Computed values

Q: What does r²SCAN+D3 give for CuAuI₂ (I4̄2d, no. 122)?
A: The density is 7.20 g/cm³ and the energy relative to competing phases is 94 meV per atom.

Task: estimate the r2SCAN result for Co₄Ni₃Pt (R3̄m, no. 166).
Answer: density 11.10 g/cm³, atomisation energy per atom 4.83 eV atom⁻¹ and DOS at the Fermi level 0.858 per eV per atom